r2SCAN predicts that WMo2 in No. 139 (slab: large) has an adsorption energy of H2O by r2SCAN of -0.65 eV, an adsorption energy of NH3 by r2SCAN of -1.02 eV and an adsorption energy of H2O less that of NH3 by r2SCAN of 0.37 eV.
r2SCAN gives a (011)-oriented surface of orthorhombic nickel germanide (slab: large) an adsorption energy of H2O by r2SCAN of -0.29 eV, an adsorption energy of NH3 by r2SCAN of -0.62 eV and an adsorption energy of H2O less that of NH3 by r2SCAN of 0.33 eV.